DFT results

A (100)-oriented surface of Hf4CO (No. 14) was studied in r2SCAN+rVV10, where its work function equals 3.76 eV.

TlTeI3 (No. 14) (temperature: 900, bands: hse06, carriers: holes, doping: 19) was studied in perturbation theory (r2SCAN), where its electronic dielectric constant supplied to AMSET equals 7.2.

Within Meep, on r2SCAN, GdRu3B2 (No. 191) is found to have a polarization extinction ratio (PER) of the wire grid at 248 nm of 27.3 dB and a TM transmittance of the wire-grid polarizer at 248 nm of 45 %.

Within r2SCAN, MnCo2In2 (No. 71) is found to have an incompressibility of 106 GPa.

RbNaTa2O6 (No. 123) was studied in a fit to the RPA's screening (on r2SCAN's bands), where its screening wavenumber equals 1.37 Å⁻¹.

The (102) surface of Cd3BeSe4 (I-42m) was studied in r2SCAN, where its specific surface energy equals 0.38 J m⁻².

Sc7Ga2Te2 (No. 44) was studied in r2SCAN+rVV10, where its principal plasma energy ratio ħω_p,mid/ħω_p,max equals 0.53, its flat-surface solar absorptance equals 52 %, its visible light transmittance of a film 10 nm thick equals 32 %, its LSPR quality factor −ε′/ε″ (λ = 633 nm) equals 0.00, its reflectance R at λ = 633 nm equals 47 % and its absolute reflectance anisotropy between polarizations at 633 nm equals 5 points.

Within Boltzmann equation in r2SCAN, Ga8BiAs7 (No. 216) is found to have a κL,max/κL,min at 300 K (r2SCAN, BTE) of 1.00, a lowest principal lattice thermal conductivity at 300 K from the phonon Boltzmann equation with r2SCAN force constants of 18.44 W/mK, an average phonon broadening relative to mode frequency at 300 K from the BTE with the r2SCAN functional of 0.53 % and an average κL at 300 K (BTE, r2SCAN) of 18.44 W/mK.

Within r2SCAN+rVV10, a (001)-oriented surface of Cs2Se (No. 62) is found to have a specific surface energy of 0.28 J m⁻².

Within r2SCAN, Cu2GaAlSe4 (No. 82) is found to have a λ (r2SCAN, 0.1 holes/atom) of 0.23, a r2SCAN ωln for hole doping of 0.1 per atom of 11.7 meV, a Tc (anisotropic, r2SCAN, 0.1 holes/atom) of 0.0 K and a r2SCAN superconducting transition temperature at a doping of 0.1 holes per atom of 0.0 K.

CaFe2O4-type BaGd2O4 (temperature: 300, mass of: Ba, mass: 87.6) was studied in Boltzmann equation in r2SCAN, with Ba's mass set to 87.6 (remark: without scattering by spins), where its κl,avg (300 K, BTE, r2SCAN, mass of one element modified) equals 4.65 W/mK, its largest principal value of the r2SCAN BTE lattice thermal conductivity tensor at 300 K with the mass of one element artificially altered equals 7.47 W/mK, its smallest principal component of the lattice thermal conductivity tensor at 300 K from the Boltzmann transport equation with r²SCAN and a modified mass for one element equals 3.06 W/mK, its κ_lat anisotropy ratio (max/min) at 300 K from the r2SCAN phonon BTE with mass substitution on a single element equals 2.44, its isotopically pure average lattice thermal conductivity at 300 K (r2SCAN, BTE, one element's mass changed) equals 4.69 W/mK and its κph,a (300 K, r2SCAN BTE, modified mass for one atomic species) equals 3.44 W/mK.

RbW2O6 (Fd-3m) (start: r²SCAN) was studied in G₀W₀@r2SCAN, where its Fermi-level renormalisation factor Z from single-shot GW on r²SCAN equals 0.563, its G0W0 band narrowing at the Fermi level (r2SCAN starting point) equals 3 % and its occupied bandwidth from G₀W₀ on top of r²SCAN equals 0.46 eV.

Sc2UO6 (No. 150) was studied in r2SCAN, where its volumetric mass density equals 6.11 g/cm3, its ΔE vs. competing phases equals 52 meV/atom and its E_coh per atom equals 6.96 eV per atom.

Within r2SCAN+rVV10, Hg4In5Te (No. 12) is found to have a volumetric mass density of 9.29 g/cm3, a ΔE vs. competing phases of 23 meV/atom, an E_coh per atom of 1.96 eV per atom and a density of states at the Fermi energy of 0.41 per eV per atom.

Within r2SCAN+rVV10, the (22-1) surface of Cu2SiTe2Se (Cc) (remark: may be polar) is found to have a specific surface energy of 0.53 J m⁻².

The (10-1) surface of Cu2ZnSiTeSe3 (P1) was studied in r2SCAN+rVV10, where its specific surface energy equals 0.53 J m⁻².

TiW7 (No. 229) was studied in r2SCAN, where its E_f equals -0.06 eV per atom.

ZrNbSn (No. 139) was studied in r2SCAN, where its principal plasma energy ratio ħω_p,mid/ħω_p,max equals 1, its flat-surface solar absorptance equals 44 %, its visible light transmittance of a film 200 nm thick equals 0.00 %, its LSPR quality factor −ε′/ε″ (λ = 555 nm) equals 0.01, its reflectance R at λ = 555 nm equals 53 % and its absolute reflectance anisotropy between polarizations at 555 nm equals 2 points.

orthorhombic Ti3Sn was studied in r2SCAN+rVV10, where its hyperbolic bandwidth equals 0.00 eV, its CIELAB chroma C*ab equals 1, its lightness L* equals 76, its CIELAB a* equals 0.00, its b* color value (+ yellow, − blue) equals 1 and its lowest plasma energy ħω_p over all polarisations equals 1.41 eV.

SrB2S4 (No. 14) was studied in HSE06, where its computed minimum direct band gap equals 3.82 eV.

Experiment gives GaN (P63mc) a density of 6.1 g/cm³ (hexagonal, 293 K). Within r2SCAN+D4, GaN is found to have a volumetric mass density of 6.15 g/cm3 and a ΔE vs. competing phases of -681 meV/atom.

A (11-22)-oriented surface of D8₈ Mn5Si3 was studied in r2SCAN, where its work function equals 4.27 eV.

Within r2SCAN, Co2Ir (No. 8) is found to have an incompressibility of 261 GPa.

A (130)-oriented surface of LiGaSn2Se6 (No. 9) was studied in r2SCAN, where its specific surface energy equals 0.28 J m⁻².